Calculated properties

r2SCAN molecular dynamics run on Al2O3, Al recoil, corundum structure, PKA coordinated by 6 O, 190-atom supercell at 0 K, recoil direction [0.05 0.95 -1 -0.04], 38° from the direction to a bonded neighbor, impact parameter 0.8 Å with the O atom 4.3 Å ahead finished: farthest excursion of the struck atom (after a recoil of 11.9 eV) = 1.59 Å, farthest excursion of the struck atom (after a recoil of 14.3 eV) = 1.82 Å, farthest excursion of the struck atom (after a recoil of 15.7 eV) = 2.05 Å, farthest excursion of the struck atom (after a recoil of 17.2 eV) = 2.82 Å
rev-vdW-DF2 run on SOCl2 on an initially clean (110) surface of RuAl, molecularly adsorbed at 1.00 per nm² (remark: the same calculation in r2SCAN+rVV10 missed its lab check; partly dissociated, with a bond stretched by over 18%; at best metastable, as a reacted form is lower in r2SCAN+rVV10) finished: adsorption energy (negative if bound) = -2.88 eV
HSE06 run on antiferrodistortive TiSrO3, V_Sr–H_i complex, charge 0, spin 1/2, about C1 symmetry, nucleus: O with 2 Ti at 2.06 to 2.09 Å and 2 Sr at 2.69 to 2.78 Å, with the most spin (remark: this charge is never the stable one; some of the distortion may be the host's own) finished: principal ¹⁷O hyperfine value (smallest in size) = 74.3 MHz, principal ¹⁷O hyperfine value (middle in size) = 74.6 MHz, principal ¹⁷O hyperfine value (largest in size) = -281 MHz, core-polarization part of the isotropic ¹⁷O hyperfine coupling = 102 MHz
PBEsol on r2SCAN+rVV10 geometries run on short-circuited CoAl/BaTiO3/CoAl (001) heterostructure with Co-terminated CoAl and with BaTiO3 in the tetragonal P4mm phase, 16 cation planes thick, ending in TiO2 below and BaO above, CsCl-type CoAl strained to fit the film, abrupt single-domain model, polarized toward the top interface (remark: not checked against measurements; carriers spilled into the film in r2SCAN+rVV10, so barriers and fields reflect a pinned band edge, not the interface) finished: out-of-plane electric field in the film (negative if it opposes the polarization) = -2.0 MV/cm